Within r2SCAN+rVV10, a wurtzite Al$_{0.67}$Sc$_{0.33}$N(0001) film sandwiched between two Rh(111) electrodes under short-circuit boundary conditions (8 cation planes thick, ordered alloy with zigzag chains of the rarer cation, fcc Rh strained to fit the film, abrupt single-domain model, polarized from bottom to top, with one N moved from the film's outermost layer into the electrode at the top interface, one per 83 Å², neutral cell, planes counted from the interface that the polarization points away from) (remark: not checked against measurements) is found to have an out-of-plane polar shift between the cation and anion sublattices at cation layer 1 of 0.46 angstrom, an out-of-plane polar shift between the cation and anion sublattices at cation layer 2 of 0.49 angstrom, an out-of-plane polar shift between the cation and anion sublattices at cation layer 3 of 0.49 angstrom, an out-of-plane polar shift between the cation and anion sublattices at cation layer 4 of 0.49 angstrom, an out-of-plane polar shift between the cation and anion sublattices at cation layer 5 of 0.49 angstrom and an out-of-plane polar shift between the cation and anion sublattices at cation layer 6 of 0.49 angstrom. a shorted capacitor of wurtzite GaN (0001) between SrO-ended SrNbO3(001) electrodes (8 cation planes thick, cubic perovskite SrNbO3 strained to fit the film, abrupt single-domain model, planes counted from the interface that the polarization points away from) was studied in r2SCAN+rVV10 (remark: not checked against measurements; an electrode reconstructed), where its out-of-plane polar shift between the cation and anion sublattices at cation layer 1 equals 0.67 angstrom, its out-of-plane polar shift between the cation and anion sublattices at cation layer 2 equals 0.59 angstrom, its out-of-plane polar shift between the cation and anion sublattices at cation layer 3 equals 0.59 angstrom, its out-of-plane polar shift between the cation and anion sublattices at cation layer 4 equals 0.60 angstrom, its out-of-plane polar shift between the cation and anion sublattices at cation layer 5 equals 0.59 angstrom and its out-of-plane polar shift between the cation and anion sublattices at cation layer 6 equals 0.59 angstrom.